K4BeP2 (space group R-3m), (10-14) surface
functional: r2SCAN+rVV10
surface energy σ: 0.38 J/m²

CuZnS2 (space group P-4m2), (1 1 8) surface
functional: r²SCAN
surface energy σ: 0.55 J/m²

ThSn2 (space group Cmcm), (1 3 0) surface
functional: GGA-PBE
surface energy σ: 0.94 J/m²

BaAc2Pd2Pt (space group Cmcm), (010) surface
functional: r2SCAN+rVV10
surface energy σ: 0.39 J/m²

gamma-gallium (space group Cmcm), (2 2 1) surface
functional: r²SCAN
surface energy σ: 0.56 J/m²
observed: Ga (Cmce): mean surface energy = 0.767 J/m² (283 to 293 K)

YBeGe (space group P6_3/mmc), (10-11) surface
functional: r2SCAN+rVV10
surface energy σ: 1.81 J/m²

BaPdP (space group P6_3/mmc), (10-12) surface
functional: r²SCAN
surface energy σ: 0.71 J/m²

Li2PtBi (space group F-43m), (1 1 0) surface
functional: r2SCAN+rVV10
surface energy σ: 0.73 J/m²

PbSnTe2 (space group R-3m), (10-17) surface
functional: r2SCAN+rVV10
surface energy σ: 0.38 J/m²

BaNi2Si2 (space group Cmcm), (0 0 1) surface, alternative termination, non-spin-polarized
functional: r2SCAN+rVV10
surface energy σ: 1.18 J/m²

Li2MgPb (space group Fm-3m), (3 3 1) surface
functional: r²SCAN
surface energy σ: 0.64 J/m²

Ta2Sb (space group P4/nmm), (0 0 1) surface
functional: r²SCAN
surface energy σ: 0.11 J/m²

CuTcO4 (space group I-4), (1 1 2) surface
functional: r2SCAN+rVV10
surface energy σ: 0.35 J/m²

BaRhGe (space group Pnma), (1 0 1) surface
functional: r²SCAN
surface energy σ: 0.65 J/m²

Ba2PtGe3 (space group P6/mmm), (20-21) surface
functional: r²SCAN
surface energy σ: 0.65 J/m²

LaAuBi (space group F-43m), (110) surface
functional: r²SCAN
surface energy σ: 0.54 J/m²

Hf2Sb2N (space group P-3m1), (0001) surface
functional: r²SCAN
surface energy σ: 0.07 J/m²

half-Heusler MgCuSb (space group F-43m), (3 3 1) surface
functional: r²SCAN
surface energy σ: 0.94 J/m²

Sc2OsIr (space group Fm-3m), (3 1 1) surface
functional: r²SCAN
surface energy σ: 2.25 J/m²

CaMo2N3 (space group R3m), (0001) surface, a different cut
functional: r2SCAN+rVV10
surface energy σ: 3.47 J/m²

ThAl4C4 (space group I4/m), (1 2 0) surface
functional: r2SCAN+rVV10
remark: may be polar
surface energy σ: 2.13 J/m²

CsIr2Si2 (space group I4/mmm), (0 0 1) surface, a different cut
functional: r²SCAN
surface energy σ: 0.56 J/m²

CsIr3Ge5 (space group P6/mmm), (0001) surface
functional: r2SCAN+rVV10
surface energy σ: 0.24 J/m²

K2PdTe2 (space group Immm), (0 1 0) surface
functional: r2SCAN+rVV10
surface energy σ: 0.47 J/m²